Simulation summary

When rock salt AlN with B on 2.08% of the cation sites (stress-free, one quasi-random Al47BN48 cell) is calculated with HSE06 on r²SCAN+rVV10 geometries (remark: this method missed its lab check), the calculated bandgap (counting any defect levels) is 4.93 eV.